First-principles data

## clean Si(001)-(2×1) capped with a single atomic layer of As, reaction In (adatom) + As (top layer) → In (top layer) + As (adatom) (incorporation of an adatom), 2.36 nm² slab cell
rev-vdW-DF2//r2SCAN+rVV10 results
remark: not checked against measurements
reaction energy for incorporation (negative = exothermic): 0.72 eV

## clean InP (110), reaction Zn (adatom) + In (top layer) → Zn (top layer) + In (adatom) (incorporation of an adatom), 1.47 nm² slab cell
r2SCAN+rVV10 results
remark: not checked against measurements
reaction energy for incorporation (negative = exothermic): -0.73 eV